DFT results

We ran PBEsol on wurtzite GaN alloyed with Ca and Ti at 8.33% and 8.33% of the cation sites, respectively ((0001) film at -2% biaxial strain, one quasi-random Ga40Ca4Ti4N48 cell) (remark: not checked against measurements) and found that its longitudinal acoustic velocity along c (open circuit) is 7.59 km/s.

When the gas-phase dissociation SnMe3(OCH2CF3)⁻ → SnMe3 + OCH2CF3⁻ is calculated with ωB97M-V//ωB97X-D3(BJ) (remark: not checked against measurements; the ion is at best metastable; a dipole-bound anion wouldn't show in this basis), the 0 K dissociation energy is 1.29 eV.